DFT results

PET-OMAD-S (machine-learned potential) predicts that Al3B5C (Amm2) (+3% biaxial strain in the (001) plane, other dimensions held) has an energy relative to the unstrained cell of 20.47 meV/atom and a mean in-plane stress, positive in tension of 12.03 GPa.

PET-MAD-S 1.6 (machine-learned potential) predicts that Hf4CN2 (I-4m2) ((100) in-plane biaxial strain of -2.4%, no out-of-plane cell relaxation) has an energy relative to the unstrained cell of 26.07 meV/atom and a mean in-plane stress, positive in tension of -13.80 GPa.

PET-MAD-S 1.6 (machine-learned potential) gives Mg3B2O6 (Pnnm) (+1.5% biaxial strain in the (010) plane, other dimensions held) an energy relative to the unstrained cell of 4.458 meV/atom and a mean in-plane stress, positive in tension of 4.962 GPa.

PW91 gives InAlPAs (Pmm2) (+1.5% equibiaxial strain in (001)) an energy relative to the unstrained cell of 3.068 meV/atom and a mean in-plane stress, positive in tension of 1.385 GPa.

PET-MAD-S 1.6 (machine-learned potential) gives a sheet of W2MoS6 (uniaxial ΔL/L_0 = +1.6% along the in-plane direction orthogonal to a shortest lattice vector) an energy relative to the unstrained cell of 3.087 meV/atom and a uniaxial stress, positive in tension of 2.073 N/m.

DFT (PBEsol) gives W2MoO9 (P-3m1) (+1.2% equibiaxial strain in (11-20)) an energy relative to the unstrained cell of 4.285 meV/atom and a mean in-plane stress, positive in tension of 4.563 GPa.

DFT (PBEsol) predicts that Li4TaBiNb2O12 (R3) (ε_[0001] = +3%, uniaxial) has an energy relative to the unstrained cell of 5.936 meV/atom and a uniaxial stress, positive in tension of 5.963 GPa.

DFT (PBE) predicts that Al2O3 (R-3) (-4.5% equibiaxial strain in (0001)) has an energy relative to the unstrained cell of 69.65 meV/atom and a mean in-plane stress, positive in tension of -28.54 GPa.